DFT results

compound  case  theory  remark  result
clean Ru(0001)  band of the up-and-down vibration of H bonded to three Ru (mixed with the in-plane vibration of H bonded to three Ru; one mode per cell) at the reacting site before the step Me* + H* → CH4 (earlier: CH4 dissociates at a bond to H), slab model with a cell area of 1.0 nm²  r2SCAN+rVV10  not checked against measurements  IR band intensity per simulation cell (electric field along the surface normal) 0.2 km/mol
hydroxylated α-cristobalite SiO2(101) (single silanols, 4.9 OH/nm²)  band of the skeletal bend at CH bonded to two C and Ru (mixed with the bend of CH bonded to two C and Ru; skeletal bend at Ru bonded to five C and two O; the higher in wavenumber of 2 such; one mode per cell) at the reacting site before the step O-Ru(C5H5)* + H2O + H2O → O-Ru(OH)* + CpH + H2O (earlier: RuCp2 binds at O-H and loses Cp as CpH), slab model with a cell area of 1.6 nm²  GGA-PBEsol  not checked against measurements  IR band intensity per simulation cell (electric field along the surface normal) 2.3 km/mol
a-InGaZnO4 surface at a coverage of 6.9 OH/nm²  band of the twist of SiH2 bonded to N and O (mixed with the C-C stretch of CH3 bonded to C; one mode per cell) at the reacting site before the step O-SiH2(NHtBu)* + H2O → O-SiH2(OH)* + tBuNH2 (earlier: SiH2(NHtBu)2 binds at O-H and loses NHtBu as tBuNH2), slab model with a cell area of 1.2 nm²  GGA-PBEsol  not checked against measurements; one small patch, and a learned potential made the glass; rough, from few k-points  infrared intensity per cell, sum of the two in-plane polarizations 4.5 km/mol
silicon (001) (clean, 2x1 reconstruction)  band of the twist of SiH2 bonded to Cl and Ge (one mode per cell) at the reacting site after the step SiH3Cl(g) → SiH2Cl* + H* (at neighbouring atoms of two dimers in one row (bare Si and bare Ge)), slab model with a cell area of 2.4 nm²  rev-vdW-DF2  not checked against measurements; the product may have lower forms  IR band intensity per simulation cell (electric field along the surface normal) 0.0 km/mol
bare Rh(111)  band of the bend of CH bonded to two C and Rh (the 5th highest in wavenumber of 6 such; 2 modes per cell) at the reacting site after the step RuCp2 → Ru(C5H5)* + C5H5*, 1.0 nm² cell  r2SCAN+rVV10  not checked against measurements; the product may have lower forms  IR band intensity per simulation cell (electric field along the surface normal) 0.1 km/mol
NH2/NH-terminated amorphous Si3N4 (4.3 NH2/nm², 4.3 NH/nm²)  band of the Si-N stretch of NH2 bonded to Si (mixed with the motion of the slab's own bonds; the higher in wavenumber of 2 such; one mode per cell) at the reacting site after the step N-H* + HfCl4 → N-HfCl3* + HCl, slab model with a cell area of 1.2 nm²  GGA-PBEsol  not checked against measurements; one small patch, and a learned potential made the glass; the product may have lower forms  IR band intensity per simulation cell (electric field along the surface normal) 6.6 km/mol
GaAs(110) fully covered with Ga–OH and As–H groups (one adsorbate per top-layer Ga or As)  band of the Ga-O stretch of OH bonded to Ga (3 modes per cell) at the reacting site after the step O-H* + SiMe3(NMe2) → O-SiMe3* + HNMe2, slab model with a cell area of 1.4 nm²  GGA-PBEsol  not checked against measurements; the product may have lower forms  IR band intensity per simulation cell (electric field along the surface normal) 32 km/mol
clean W(110)  band of the C-C stretch of CH3 bonded to C (mixed with the C-C stretch of C bonded to three C and Ru; the lower in wavenumber of 2 such; one mode per cell) at the reacting site after the step Ru(dmbd)(CO)3 → Ru(dmbd)(CO)2* + CO* (dmbd = 2,3-dimethylbutadiene), slab model with a cell area of 1.1 nm²  r2SCAN+rVV10  not checked against measurements; the product may have lower forms  IR band intensity per simulation cell (electric field along the surface normal) 1.3 km/mol
clean Ir(111)  band of the twist of NH2 bonded to two Ir (the lower in wavenumber of 2 such; one mode per cell) at the reacting site after the step N2H4 → NH2* + NH2* (N2H4 dissociates at its N-N bond), slab model with a cell area of 1.0 nm²  GGA-PBEsol  not checked against measurements; the product may have lower forms  IR band intensity per simulation cell (electric field along the surface normal) 0.0 km/mol
bare Mo(110)  band of the C-O stretch of O bonded to C and two Mo (the 2nd highest in wavenumber of 3 such; one mode per cell) at the reacting site after the step Ru(dmbd)(CO)3 → Ru(dmbd)(CO)2* + CO* (dmbd = 2,3-dimethylbutadiene), 1.1 nm² cell  r2SCAN+rVV10  not checked against measurements; the product may have lower forms  IR band intensity per simulation cell (electric field along the surface normal) 4.3 km/mol
hydroxylated m-HfO2(-111) (2.3 terminal OH and 2.3 μ-OH per nm²)  band of the O-H stretch of OH bonded to Hf (one mode per cell) at the reacting site after the step O-H* + O-Hf(OH)3* → (O)2Hf(OH)2* + H2O (earlier: HfCl4 binds at O-H and loses Cl as HCl, then H2O replaces the grafted group's Cl with OH, releasing HCl (three times)), slab model with a cell area of 1.3 nm²  GGA-PBEsol  not checked against measurements; the product may have lower forms  IR band intensity per simulation cell (electric field along the surface normal) 96 km/mol